Calculated properties

Within r2SCAN+SOC, V3Mo2 (Fmmm) is found to have a volume per atom of 14.1 Å³/atom.